Computed values

PtN2 [Pa-3], O on N's site
functional: r2SCAN with HSE06 band edges
zero-phonon line for hole capture in charge state 0: 1.50 eV
relaxation energy E_rel (hole capture, initial charge 0): 0.90 eV
mean energy of the phonons coupled to hole capture by a centre of charge 0: 41 meV
lower bound on the Huang–Rhys factor S for hole capture in charge state 0: 21.8
classical activation barrier to radiationless hole capture at a centre of charge 0: 0.10 eV
luminescence peak if a centre of charge 0 captures a hole radiatively: 0.59 eV

ordered ZnTe0.125Se0.875 [F-43m, No. 216], Se-on-Zn antisite, site 16e at 0.13 0.13 0.13
functional: r2SCAN with HSE06 band edges
ZPL energy for electron capture by the +1 charge state: 1.63 eV
relaxation energy E_rel (electron capture, initial charge +1): 0.47 eV
average vibrational quantum for electron capture by a centre of charge +1: 20 meV
lower limit on the Huang–Rhys factor for electron capture by a center of charge +1: 23.2
classical barrier for electron capture by multiphonon emission at a center of charge +1: 0.71 eV
peak emission energy Eem for electron capture at charge +1 (if radiative): 1.16 eV